[r2SCAN on HSE06 geometries] corundum (Al₂O₃), vanadium-on-aluminum substitution, charge +1, spin 1/2, about C1 symmetry, nucleus: O with 3 Al at 1.87 to 2.01 Å and 1 V at 1.88 Å, 1.88 Å from the atom with the most spin: ¹⁷O nuclear quadrupole coupling e²Qq/h = -1.79 MHz, N↑ − N↓ in the atom's Voronoi cell = 0.022 electrons
[r2SCAN on HSE06 geometries] HfO2 (space group Pca21), Ti on Hf's site next to interstitial H, charge 0, spin 1/2, about C1 symmetry, nucleus: O with 1 H at 0.97 Å, 1 Ti at 2.15 Å and 2 Hf at 2.25 to 2.29 Å, 2.15 Å from the atom with the most spin (remark: the electron may be partly the host's own): ¹⁷O nuclear quadrupole coupling e²Qq/h = -6.23 MHz, N↑ − N↓ in the atom's Voronoi cell = 0.009 electrons
[HSE06] m-ZrO₂, nitrogen-on-oxygen substitution adjacent to a nitrogen-on-oxygen substitution, charge -1, spin 1/2, on the O site with 4 Zr at a mean 2.21 Å and the O site with 4 Zr at a mean 2.21 Å, about Ci symmetry, nucleus: O with 4 Zr at 2.15 to 2.30 Å, 2.79 Å from the atom with the most spin, mean of 2 alike (remark: this charge is never the stable one; the sign means little, as η is near 1): ¹⁷O nuclear quadrupole coupling e²Qq/h = 0.66 MHz, asymmetry parameter η = 0.97